Computed values

PuSr2K3O6 (space group C2/m) by r2SCAN+U → size of the spin moment per plutonium atom with spin-orbit interaction included 2.64 μB, total spin magnetic moment with spin-orbit coupling 2.84 μB per formula unit
Zn2AuSr8 (space group P-1) by r2SCAN → size of the spin moment per zinc atom with spin-orbit interaction included 0.17 μB
PaIBr2 (space group Imm2) by r2SCAN+rVV10 → size of the spin moment per protactinium atom with spin-orbit interaction included 1.45 μB
RhPt2Cu (space group I4/mmm) by r2SCAN → size of the spin moment per rhodium atom with spin-orbit interaction included 0.00 μB, total spin magnetic moment with spin-orbit coupling 0.00 μB per formula unit
PuLu2O6 (space group Immm) by r2SCAN → size of the spin moment per plutonium atom with spin-orbit interaction included 2.01 μB
U2Tl3NaS6 (space group C2/m) by r2SCAN+rVV10 → size of the spin moment per uranium atom with spin-orbit interaction included 1.70 μB, total spin magnetic moment with spin-orbit coupling 3.73 μB per formula unit
MnTl2F4 (space group I4/mmm) by r2SCAN+U → size of the spin moment per manganese atom with spin-orbit interaction included 4.23 μB
Tl2AgNpCl8 (space group P2/m) by r2SCAN+rVV10 → size of the spin moment per silver atom with spin-orbit interaction included 0.28 μB, size of the spin moment per neptunium atom with spin-orbit interaction included 2.70 μB
AuAsF7 (space group P2_1/c) by r2SCAN+rVV10 → size of the spin moment per gold atom with spin-orbit interaction included 0.46 μB
Ca2TlCs3Br9 (space group P-3m1) by r2SCAN+rVV10 → size of the spin moment per thallium atom with spin-orbit interaction included 0.26 μB
Np2PdRbS4 (space group Cmcm) by r2SCAN → size of the spin moment per palladium atom with spin-orbit interaction included 0.16 μB, size of the spin moment per neptunium atom with spin-orbit interaction included 3.24 μB, total spin magnetic moment with spin-orbit coupling 6.77 μB per formula unit
IrMgCa2O6 (space group C2/m) by r2SCAN → size of the spin moment per iridium atom with spin-orbit interaction included 1.06 μB, size of the spin moment per oxygen atom with spin-orbit interaction included 0.15 μB
Ga2CuIr4Cr (space group P4/mmm) by r2SCAN → size of the spin moment per chromium atom with spin-orbit interaction included 2.44 μB
PuPbLiO5 (space group C2/c) by r2SCAN → size of the spin moment per plutonium atom with spin-orbit interaction included 0.98 μB
FeBiY2O7 (space group Imma) by r2SCAN+U → size of the spin moment per iron atom with spin-orbit interaction included 3.98 μB
Pu3PaK4O12 (space group Im-3m) by r2SCAN+U → size of the spin moment per plutonium atom with spin-orbit interaction included 2.59 μB